We ran r²SCAN on Cr3C in Pnma, No. 62 and found that its formation energy is 0.11 eV/atom.

When Na2Ga2GeS6 in Fdd2 is calculated with r²SCAN, the formation energy is -0.97 eV/atom.

When ordered HgSe0.75S0.25 in Pmn21, No. 31 is calculated with r2SCAN+rVV10, the formation energy is -0.22 eV/atom.

When Sr2YPtO6 in P21/c, No. 14 is calculated with r²SCAN, the formation energy is -2.48 eV/atom.